DFT results

crystal & symmetry & case & functional & remark & adsorption energy per N atom (against ½ N2, negative if bound, without zero-point energy) [eV] \\
\hline
Mo (molybdenum) & Im3̄m, cubic & suspended (110)-oriented film, 0.67 nm in thickness,, 3 atomic layers, with 7.1 N atoms/nm² adsorbed in an ordered layer on the top face & PBEsol on rescaled r2SCAN geometries & not checked against measurements & -1.79 \\
CoSi₂ (cobalt disilicide) & Fm3̄m, cubic & suspended (111)-oriented film, 1.84 nm in thickness,, 18 atomic layers, both faces Si-terminated and cut 0.77 Å above the next Co layer, with 8.2 N atoms/nm² adsorbed in an ordered layer on the top face & PBEsol on rescaled r2SCAN geometries & not checked against measurements & 0.98 \\